Calculated properties

Ru(0001), with a quarter layer of O in hcp hollows (2×2), Se atom (bonded to 2 H, and to Ru of the surface) of intact adsorbed H2Se, coverage 0.99 per nm² | r2SCAN+rVV10 (remark: at best metastable, as a reacted form is lower) | bond length Se-H: 1.48 Å | bond length Se-Ru (to the surface): 2.52 Å | height above the adsorbate-free surface's top heavy atom: 1.3 Å